Computed values

Crystal & Space group & Theory & Result \\
\hline
Ag2WS4 & I-42m & r2SCAN+rVV10 & closest W–S contact distance 2.24 angstrom; closest Ag–S contact distance 2.52 angstrom \\
EuZrAs2O8 & C2/m & r2SCAN meta-GGA & closest As–O contact distance 1.65 angstrom; closest Zr–O contact distance 2.04 angstrom; closest Eu–O contact distance 2.52 angstrom \\